Computed values

Formula; Symmetry; Functional; Result
Li2Rh3Ge; R-3m; r2SCAN; "density 7.15 g/cm^3; decomposition energy ΔEd (compound minus competing phases) 267 meV per atom; cohesive energy (E_coh) 4.13 eV/atom; density of states at the Fermi level 0.59 per eV per atom"
CsAgCl3; I4/mmm, #139; r2SCAN+rVV10; "density 4.29 g/cm^3; decomposition energy ΔEd (compound minus competing phases) -40 meV per atom; cohesive energy (E_coh) 2.99 eV/atom; density of states at the Fermi level 0.18 per eV per atom"
Ti2Mn3PtC; P4/mmm, #123; r2SCAN; "square root of the Fermi-surface average of v_F² 3.49 10⁵ m/s; ω_p²(majority spin) − ω_p²(minority spin) -0.3 eV²"
Cs2CuScCl6; Fm-3m, #225; HSE06; net magnetic moment μ 0.00 μB per atom